First-principles data

| Crystal | Space group | Case | Functional | Remark | net magnetic moment μ [μB/atom] |
|---|---|---|---|---|---|
| PtNi | R3̄m, No. 166 | (112̄0) slab, 9.5 Å film | PBE | - | 0.55 |
| NiAs-type CrSb | - | (101̄0) slab, 10.3 Å film | r2SCAN+rVV10 | - | 1.52 |
| Fe₂Si | I4/mmm, No. 139 | (001) slab, 17.6 Å film | LDA | - | 0.88 |
| TiHfNiFeO₆ | R3, No. 146 | - | PBEsol | - | 0.60 |
| CoNi4 | C2/m | (001) surface, 10.5 Å film | r2SCAN | - | 0.95 |
| orthorhombic CoMnSi | - | (100) slab, 8.6 Å film | PBE | - | 1.35 |
| Fe₂As | P4/nmm, No. 129 | - | r2SCAN | - | 1.63 |
| Cr₂Si₂Te₅S | - | 2D sheet | WC | - | 0.60 |
| NiPtCoFe₃ | Amm2, No. 38 | - | PBE | - | 1.77 |
| ReMnSb₈ | P1, No. 1 | - | RPBE | - | 0.31 |
| FeMn | Pm3̄m, No. 221 | (110) slab, 3.9 Å film | r2SCAN | - | 3.32 |
| bcc Fe | Im3̄m, No. 229 | (001) slab, 7.0 Å film | PBE | - | 2.64 |
| Co₃Fe | Pm3̄m, No. 221 | (111) slab, 8.0 Å film | vdW-DF-cx | - | 1.89 |
| TiCrSb2 | P-3m1 | (10-10) surface, 14.0 Å film | LDA | - | 0.60 |
| NiCs₂O₂ | I4/mmm, No. 139 | (110) slab, 6.2 Å film | PBEsol | - | 0.40 |
| L21 Ni₂MnSb | - | (110) slab, 8.4 Å film | r2SCAN | - | 1.13 |
| NbVO₄ | I4̄m2, No. 119 | (100) slab, 7.7 Å film | LDA+U | - | 0.33 |
| Ag | - | (0001) film, about 14 Å thick, with Fe for the outermost Ag | LDA | doubtful | 1.01 |
| Al₆CuPt₂NiCo₂ | Pmm2, No. 25 | - | PBE | - | 0.09 |
| AuNi₂Ir | Pmmm, No. 47 | - | PBE | doubtful | 0.23 |
| Cr | - | (001) film, about 10 Å thick, with Mn for the outermost Cr | PBEsol | doubtful | 0.77 |
| MnCdTe₂ | P3̄m1, No. 164 | - | revPBE | - | 1.20 |
| CuCo | P2/m, No. 10 | (001) slab, 18.2 Å film | PBE | - | 0.79 |
| EuGeN2 | P3m1 | (11-20) surface, 3.5 Å film | PBEsol | - | 1.70 |